Calculated properties

Q: What does r2SCAN+rVV10 give for a vacuum-separated HfO₂ (011) slab containing 8 cation planes and constructed from the non-centrosymmetric orthorhombic structure (space group Pca2_1) (polar axis c, with 2 × (F⁻ added on the positive face and O replaced by F on the negative face) per 37 Å² cell) (remark: not checked against measurements; includes the effect of the field from its faces' net charge; it may have no barrier to the lower form; only metastable)?
A: The excess normal force per unit width per face along the 5.22 Å cell edge (positive in tension) is -2.31 N/m, the excess stress per surface transverse to the 5.22 Å cell edge (positive values tensile) is 3.49 N/m and the magnitude of the excess shear stress per face along the 5.22 Å cell edge is 0.01 N/m.